low-density amorphous InGaZnO₄ (5.24 g/cm³) with one O atom replaced by F, charge +1, as a fluoride ion, with F bonded to Ga at 1.92 Å, Zn at 2.13 Å, Zn at 2.21 Å
functional: r2SCAN
remark: a learned potential made the glass
highest harmonic LVM wavenumber of the defect in a rigid host: 408 cm-1
QTAIM charge of that F atom: -0.79 e